{"formula": "titanium palladium silicide TiPdSi", "sg": "Pnma", "case": "(010) slab, 3.7 Å slab", "xc": "DFT (r2SCAN)", "γ_surf [J m-2]": 2.06}
{"formula": "Cu₂HgGeS₂Te₂", "sg": "Fmm2", "xc": "DFT (r2SCAN)", "cell volume per atom [Å³ per atom]": 24.2}
{"formula": "strontium bismuth oxide SrBi₂O₆", "sg": "P3̄1m", "case": "neutral Bi monovacancy, 27-atom supercell", "lab value": "undoped SrBi2O6 (P-31m): optical gap = 2.0 eV (diffuse reflectance)", "xc": "PBE0@PBE", "calculated widest band gap in the vicinity of the Fermi level [eV]": 2.462, "calculated E_LUMO − E_HOMO [eV]": 2.462, "total spin moment ms of the cell [μB]": 3, "maximum local spin moment [μB]": 0.324}
{"formula": "tungsten nitride WN₂", "sg": "P6₄22", "case": "(101̄1) slab, 11.9 Å slab", "xc": "DFT (r2SCAN)", "valence band maximum below the vacuum level [eV]": 4.91}
{"formula": "MgCu2SiS3Se", "sg": "Cm", "case": "Cl substituting for S (site 1 of 2), 1 in 15", "xc": "DFT-PBEsol", "remark": "doubtful: it relaxed to a cell whose proportions differ from the given one's by over 8%", "total spin moment ms of the cell [μB]": 1, "maximum local spin moment [μB]": 0.218}
{"formula": "PtNi₄CuAl₄ intermetallic", "sg": "Amm2", "case": "(010) slab, 7.6 Å slab", "xc": "DFT (r2SCAN)", "γ_surf [J m-2]": 1.95}
{"formula": "Rh₄Cu intermetallic", "sg": "I4/m", "case": "(110) slab, 4.2 Å slab", "xc": "r2SCAN+SOC", "γ_surf [J m-2]": 2.75}
{"formula": "Nb₂AsP", "sg": "C2", "xc": "hybrid DFT (HSE06)", "calculated widest band gap in the vicinity of the Fermi level [eV]": 0.297}
{"formula": "HfSnSe4", "sg": "P-3m1", "case": "As substituting for Se (next to 3 Sn), 1 in 16", "xc": "rev-vdW-DF2", "remark": "doubtful: the moment doesn't fit the electron count, so bands are partly filled on this k-mesh", "total spin moment ms of the cell [μB]": 0.568, "maximum local spin moment [μB]": 0.113}
{"formula": "barium indium telluride Ba₂InTe₄", "sg": "P2₁/m", "case": "(100) slab, 7.8 Å slab", "xc": "hybrid DFT (HSE06)", "density of states N(E) averaged over approximately EF ± 0.2 eV [states/eV per atom]": 0.077}
{"formula": "Mo3MnGa2C2", "sg": "P3m1", "xc": "hybrid DFT (HSE06)", "density of states N(E) averaged over approximately EF ± 0.2 eV [states/eV per atom]": 0.369, "degree of spin polarisation around EF [%]": 4.71, "maximum local spin moment [μB]": 3.237}
{"formula": "Th₃Pt₄ intermetallic", "sg": "R3̄", "case": "neutral Pt monovacancy (site 3 of 3), 28-atom simulation cell, Th-rich chemical potentials", "xc": "r2SCAN+D3(BJ)", "ΔEf [eV]": 0.40}